La2Mo3O12 (space group C2/c), (110) surface; r2SCAN meta-GGA; valence band maximum below the vacuum level 8.3 eV
tetragonal Zr3S (space group P42/n, No. 86), (111) face; r2SCAN meta-GGA; γ_surf 1.5 J/m²
cubic Pr3Ni6Si2 (space group Im-3m, No. 229); r2SCAN meta-GGA; calculated density 7.75 g/cc; decomposition energy (negative if stable) 53 meV per atom; DOS at the Fermi level 0.41 per eV per atom
orthorhombic Cu2GeSe3 (space group Imm2), (010) surface; the study of adsorption in BEEF-vdW (on RPBE's structures); BEEF-vdW error estimate for E_ads(H) 0.24 eV
orthorhombic ordered Ga0.2Al0.8Sb (space group Imm2, No. 44), (110) face; r2SCAN meta-GGA; γ_surf 0.8 J/m²
tetragonal Sc4Mg3Fe (space group P4/mmm, No. 123); r2SCAN meta-GGA; enthalpy of formation 0.0 eV per atom
hexagonal PrAgSn (space group P63mc, No. 186), (10-12) face; r2SCAN meta-GGA; γ_surf 1.0 J/m²
tetragonal MnGa2 (space group P4/mmm, No. 123); r2SCAN meta-GGA; particle elongation (Gibbs–Wulff construction) 1.1; flatness of the equilibrium crystal habit 1; fractional area of the dominant set of symmetry-equivalent faces on the Wulff polyhedron 31 %; area-weighted mean surface energy from the Wulff construction 1.267 J/m²; 5 nm particle formation energy 0.000 eV per atom; particle sphericity from the Wulff construction 0.95
triclinic Li8Ta7WO24 (space group P1, No. 1); r2SCAN meta-GGA; calculated density 7.68 g/cc; decomposition energy (negative if stable) 124 meV per atom; cohesion energy 6.36 eV per atom
monoclinic TlAgCdTe3 (space group Cm, No. 8); derived from HSE06, and from the study of doping limits (r2SCAN+rVV10, against HSE06's band edges); separation of the n-type and p-type Fermi-level pinning energies 0.11 eV
monoclinic Rb3BAs2 (space group C2/c, No. 15); r2SCAN meta-GGA; calculated density 3.31 g/cc; decomposition energy (negative if stable) -57 meV per atom; cohesion energy 2.87 eV per atom; vs experiment: density 3.334 g/cm³ (monoclinic, single crystal, X-ray density)
LaSeS5 (space group P1); r2SCAN+rVV10; net spin moment 0.0 μB per atom
RbYBr4 (space group C2/c); G0W0 with the Bethe-Salpeter equation (from r2SCAN); calculated E_g^opt (G0W0+BSE) 5.31 eV; lowest direct excitonic transition energy from G₀W₀ and the Bethe–Salpeter equation 5.38 eV; calculated exciton binding energy included in the optical gap 1.70 eV
CuZn3InS5 (space group C2221), (501) surface; r2SCAN meta-GGA; γ_surf 0.6 J/m²
Co2SbTe (space group P-6m2), (20-21) surface; r2SCAN+rVV10; γ_surf 1.0 J/m²
triclinic Sr16Y7Bi8TiO48 (space group P1, No. 1); r2SCANh; calculated density 6.41 g/cc; decomposition energy (negative if stable) 23 meV per atom